compound & space group & system & method & remark & result \\
\hline
Ca2TiO4 & Fd-3m & - & r2SCAN+U & - & total magnetic moment per atom 0.00 μB per atom \\
Bi4CuSnIr7Se11 & R3 & temperature: 300 & Boltzmann equation in PET-MAD, on a structure that the potential relaxed and DFT didn't & - & MLIP-BTE ⟨κ$_{lat}$⟩ at 300 K 0.84 W/mK; κ$_L$ along the highest-κ$_L$ direction (BTE, MLIP, 300 K) 1.03 W/mK; κ$_L$ along the lowest-κ direction at 300 K (MLIP, BTE) 0.74 W/mK; anisotropy factor κ$_{lat}$(max)/κ$_{lat}$(min) at T = 300 K from the BTE with MLIP force constants 1.39; average lattice thermal conductivity without isotope scattering at 300 K from the Boltzmann transport equation with a machine-learned interatomic potential 0.85 W/mK; mean ratio of phonon linewidth to phonon frequency at 300 K from the Boltzmann equation with MLIP force constants 4.47 % \\
Th$_2$NpO$_6$ & P$\bar{3}$m1 & - & r2SCAN+U & the magnetic order is undecided & total magnetic moment per atom 0.33 μB per atom \\
BaMo2O7 & Pa-3 & - & DFT (r2SCAN) & - & total magnetic moment per atom 0.00 μB per atom \\
NiBe3 & Pm-3m & (221) surface, no spin & DFT (r2SCAN) & - & work function 4.83 eV \\
AsP$_7$ & R3 & - & hybrid DFT (HSE06) & - & calculated minimum direct energy gap 1.49 eV; D$_{calc}$ 2.91 g/cm^3 \\
CaB4O7 & Pmn21 & - & DFT (r2SCAN) & - & total magnetic moment per atom 0.00 μB per atom \\
CeHf$_7$O$_{16}$ & C2 & temperature: 300 & Boltzmann equation in PET-OMat, on a structure that the potential relaxed and DFT didn't & - & MLIP-BTE ⟨κ$_{lat}$⟩ at 300 K 6.62 W/mK; κ$_L$ along the highest-κ$_L$ direction (BTE, MLIP, 300 K) 7.71 W/mK; κ$_L$ along the lowest-κ direction at 300 K (MLIP, BTE) 5.09 W/mK; anisotropy factor κ$_{lat}$(max)/κ$_{lat}$(min) at T = 300 K from the BTE with MLIP force constants 1.52; average lattice thermal conductivity without isotope scattering at 300 K from the Boltzmann transport equation with a machine-learned interatomic potential 6.63 W/mK; mean ratio of phonon linewidth to phonon frequency at 300 K from the Boltzmann equation with MLIP force constants 1.81 % \\
Ba$_2$Ge$_3$O$_8$ (11$\bar{2}$1) surface & P$\bar{3}$ & - & DFT (r2SCAN) & - & specific surface energy 0.54 J/m^2 \\
ordered Ta$_{1.5}$Nb$_{0.5}$N$_3$ & P6$_3$/mcm & - & r2SCAN+rVV10 & - & bulk modulus 221 GPa \\
Rb$_2$BiSbF$_8$ & P2$_1$ & - & hybrid DFT (HSE06) & - & calculated band-gap energy 5.36 eV \\
OsIrAlSi$_3$ & Aea2 & temperature: 300, carriers: holes, doping: 19 & DFT (r2SCAN) & - & μ$_h$ (AMSET, 300 K, second-best axis) 500 cm² V⁻¹ s⁻¹; ratio of POP to total scattering rate for holes in the pristine crystal at T = 300 K 98 %; 1/τ$_{POP}$ (holes, pure crystal, 300 K) 12.7 per ps; AMSET carrier mobility at a p-type doping level of 10¹⁹ cm⁻³ and T = 300 K 326 cm² V⁻¹ s⁻¹; AMSET-predicted p-type electrical conductivity at a carrier density of 10¹⁹ cm⁻³ and T = 300 K 522 S/cm; AMSET best-axis power factor S²σ at optimal hole doping at 300 K 81.3 μW/(cm K²) \\